{"formula": "a-TiO2:OH (4.1 per nm²) with O-Mo(CO)3(cht·H)* from the O-H* + Mo(cht)(CO)3 step", "case": "reaction Mo(CO)3(cht·H)* + H2 → MoH(CO)3(cht·H)* + H* (with that H on an atom that held the fragment), surface cell area 1.46 nm²", "xc": "r2SCAN+rVV10", "remark": "one patch of a glass that a learned potential made", "Bader charge of the reacting O atom at the transition state [e]": -1.13, "Bader charge of the reacting Mo atom at the transition state [e]": 1.50}
{"formula": "amorphous HfO2 with 6.7 OH per nm², carrying the product of Ru(chd)(CO)3 → Ru(chd)(CO)2* + CO", "case": "reaction Ru(chd)(CO)2* + H2 → Ru(chd)(CO)2(H2) (which leaves the surface), 1.19 nm² cell", "xc": "r2SCAN+rVV10", "remark": "one patch of a glass that a learned potential made", "Bader charge of the reacting O atom at the transition state [e]": -1.34, "Bader charge of the reacting Ru atom at the transition state [e]": 0.76}
{"formula": "wz-CoO(0001) with 5.7 bridging OH nm⁻², as a model of the native oxide on cobalt", "case": "reaction [C4H9O3P]H* + Ru(EtCp)2 → [C4H9O3P]Ru(EtCp)* + EtCpH (Ru(EtCp)2 = bis(ethylcyclopentadienyl)ruthenium) at a full inhibitor layer of butylphosphonic acid (bound by BuPO3H2 → PC4H10O3* + H*; 2.8 per nm²), surface cell area 1.40 nm²", "xc": "r2SCAN+rVV10", "remark": "an unconfirmed saddle", "Bader charge of the reacting O atom at the transition state [e]": -1.42, "Bader charge of the reacting H atom at the transition state [e]": 0.45, "Bader charge of the reacting Ru atom at the transition state [e]": 0.78, "Bader charge of the reacting C atom at the transition state [e]": -0.20}
{"formula": "amorphous Al2O3 film surface with an areal OH density of 7.2/nm²", "case": "reaction O-[C8H11O2Si]* + MoCl5 → O-MoCl4* + [C8H11O2Si]Cl at a full inhibitor layer of trimethoxy(phenyl)silane (bound by SiPh(OMe)3 + H* → SiC8H11O2* + CH4O; 1.8 per nm²), less one molecule per cell,, surface cell area 1.11 nm²", "xc": "r2SCAN+rVV10", "remark": "an unconfirmed saddle; one patch of a glass that a learned potential made; the slab has a lower form", "Bader charge of the reacting O atom at the transition state [e]": -1.20, "Bader charge of the reacting Si atom at the transition state [e]": 3.13, "Bader charge of the reacting Mo atom at the transition state [e]": 2.22, "Bader charge of the reacting Cl atom at the transition state [e]": -0.61}
{"formula": "amorphous SiO2 film surface with an areal OH density of 4.1/nm²", "case": "reaction O-H* + Ta(NtBu)(NMe2)3 → O-Ta(NHtBu)(NMe2)3* (Ta(NtBu)(NMe2)3 = (tert-butylimido)tris(dimethylamido)tantalum) at a full inhibitor layer of (dimethylamino)trimethylsilane (bound by SiMe3(NMe2) + H* → SiC3H9* + C2H7N; 2.8 per nm²), less one molecule per cell,, surface cell area 1.45 nm²", "xc": "r2SCAN+rVV10", "remark": "one patch of a glass that a learned potential made; the slab has a lower form", "Bader charge of the reacting O atom at the transition state [e]": -1.58, "Bader charge of the reacting H atom at the transition state [e]": 0.50, "Bader charge of the reacting Ta atom at the transition state [e]": 2.57, "Bader charge of the reacting N atom at the transition state [e]": -1.33}
{"formula": "Mo native oxide, modeled as a-MoO3 with 4.1 OH/nm²", "case": "reaction O-[C3H9Si]* + MoCl5 → O-MoCl4* + [C3H9Si]Cl at a full inhibitor layer of (dimethylamino)trimethylsilane (bound by SiMe3(NMe2) + H* → SiC3H9* + C2H7N; 2.7 per nm²), surface cell area 1.46 nm²", "xc": "r2SCAN+rVV10", "remark": "an unconfirmed saddle; one patch of a glass that a learned potential made", "Bader charge of the reacting O atom at the transition state [e]": -1.20, "Bader charge of the reacting Si atom at the transition state [e]": 2.87, "Bader charge of the reacting Mo atom at the transition state [e]": 2.17, "Bader charge of the reacting Cl atom at the transition state [e]": -0.54}